Computed values

| formula | system | functional | remark | quadrupole coupling C_Q of ⁷¹Ga [MHz] | field-gradient asymmetry η |
|---|---|---|---|---|---|
| amorphous InGaZnO4 (cooled at 270 K/ps) | Ga atom (bonded to 4 O; 2.37 Å from the defect) at interstitial H (charge -1; as a hydroxyl; nearest metals Ga at 2.4 Å, In at 2.5 Å, Zn at 2.6 Å, In at 2.7 Å and Zn at 2.7 Å) | DFT-r2SCAN | such values missed their lab check; a learned potential made the glass; it may ionize in a larger cell; metals trap two of the electrons, and in HSE06 such forms are almost never as stable as charge +1; includes a lasting rearrangement of the glass | -22.3 | 0.78 |